Simulation summary

PtGaSi (space group P4/nmm, #129)
functional: hybrid DFT (HSE06)
calculated band gap: 0.00 eV